DFT results

Crystal; Symmetry; Case; Functional; Remark; Result
B2 RuGa; Pm3̄m; (001) biaxial strain, ε = +1.5%; r2SCAN meta-GGA; doubtful: the result may have an error that comes from the set-up or the analysis; lowest optical phonon at the zone centre (negative if imaginary) 210.1 cm⁻¹
Ti₃Co₅; Cmmm; +1% [001] uniaxial strain; DFT (PBEsol); -; "lattice constant a 6.384 Å; lattice constant b 7.611 Å; lattice constant c 3.900 Å; density 7.683 g/cm³; mean distance to the nearest neighbour 2.432 Å; shortest distance from Co to its first shell of neighbours 2.392 Å"
InAlW₂O₈; P3̄m1; -; rSCAN; doubtful: it includes the strain energy of another functional's geometry; formation energy -2.33 eV/atom
Mg₃Cd₃Se₄Te₂; P3m1; -; DFT (PBEsol); -; elastic Debye temperature 189.9 K
CdGaSbS; R3m; -; PBEsol+SOC; -; computed band gap 0.00 eV
BaCoC₂O₆; R3̄m; spin polarization neglected; HSE06 hybrid DFT; doubtful: the cells may be in different spin or electronic states, so their differences needn't come from the stated change; computed band gap 0.00 eV
Hf2CoSi2; C2/m; -1.5% biaxial strain in the (001) plane; r2SCAN meta-GGA; -; "lattice constant a 9.601 Å; lattice constant b 3.786 Å; lattice constant c 9.346 Å; density 10.46 g/cm³; mean distance to the nearest neighbour 2.428 Å; shortest distance from Hf to its first shell of neighbours 2.638 Å"
Ba₂CaB₂Se₆; C2/m; -; HSE06 hybrid DFT; -; computed band gap 2.61 eV